DFT results

decomposition of adsorbed CHCN to adsorbed CH and adsorbed CN on the Mo(110) surface was studied in r2SCAN+rVV10//rev-vdW-DF2 (remark: the same calculation in rev-vdW-DF2 missed its lab check), where its activation barrier relative to the adsorbed reactant equals 0.45 eV.
Within rev-vdW-DF2, Si2H6* → SiH3SiH2* + H* on Ru(0001) already carrying 11.8 × 10¹⁴ Si adatoms/cm² (1.02 nm² of surface per periodic cell) (remark: this method missed its lab check on clean surfaces' barriers; the layer has a lower arrangement that the search missed) is found to have an activation barrier relative to the adsorbed reactant of 0.20 eV and a TS energy vs. gas-phase reactant of -0.19 eV.